Calculated properties

CaNiZn (P63/mmc) by DFT (r2SCAN) → mean Ca Bader volume 14.2 Å^3, mean Ni Bader volume 22.8 Å^3, mean Zn Bader volume 21.6 Å^3
FeV2P3O12 (P-1) by r2SCAN+U → 3d-projected electron count per Fe site in the occupied bands 6.1, mean energy of the filled iron 3d states measured from the valence band edge -4.09 eV, 3d-projected electron count per V site in the occupied bands 3.0, mean energy of the filled vanadium 3d states measured from the valence band edge -3.56 eV, 3p-projected electron count per P site in the occupied bands 1.0, mean energy of the filled phosphorus 3p states measured from the valence band edge -7.05 eV